N12 gives BiInSe<sub>2</sub> (R-3m) a C<sub>44</sub> of 28.37 GPa, a ν<sub>VRH</sub> of 0.260, a longitudinal sound velocity v<sub>l</sub> (polycrystalline) of 3.013 km/s, a transverse acoustic velocity v<sub>T</sub> in polycrystalline form of 1.717 km/s and a θ<sub>D</sub>^el of 186.2 K.